[r2SCAN meta-GGA] (110)-oriented ordered ScAs0.5Sb0.5 surface (space group P4/mmm), d_slab = 14.0 Å: surface energy = 0.57 J/m²
[r2SCAN meta-GGA] TaWGe2Si2 (space group P4/mmm), (110) surface, 6.9 Å film: surface energy = 2.09 J/m²